First-principles data

crystal  symmetry  system  method  substitutional energy [eV]
Ga5Al3N8  P3m1  Si substituting for Ga (site 2 of 5), 1 in 15  DFT-PBE  0.34